Simulation summary

formula	symmetry	functional	formation energy [eV/atom]
YScIn2N4	I4/mmm	SevenNet-l3i5 (machine-learned potential)	-0.74